First-principles data

Crystal  Case  Theory  Remark  Lower-bound Δlog₁₀(uptake rate) at 400 °C (bare Si minus dried SiO2)  Lower-bound Δlog₁₀(uptake rate) at 500 °C (bare Si minus dried SiO2)  Lower-bound Δlog₁₀(uptake rate) at 600 °C (bare Si minus dried SiO2)  log10 relative uptake rate on bare Si vs. dried SiO2 at 400 °C (upper limit)  log10 relative uptake rate on bare Si vs. dried SiO2 at 500 °C (upper limit)  log10 relative uptake rate on bare Si vs. dried SiO2 at 600 °C (upper limit)
bare Si(100), with buckled dimers (p(2×2)) versus dried amorphous SiO2, with strained, exposed Si and 1.4 free OH per nm²  initial uptake of GeH4 with no inhibitor, precursor at 10 Pa  transition-state theory on r2SCAN+rVV10 (no better than guessing on published processes)  this method missed its lab check on sticking probabilities; first steps on ideal surfaces, not a film's selectivity; one patch of a glass that a learned potential made; the limits are for a further step that takes 1 s or no time; the slab has a lower form; this approach missed its lab check on selectivity; uptake on bare Si may be too low  4.0  3.5  2.9  7.4  7.2  7.4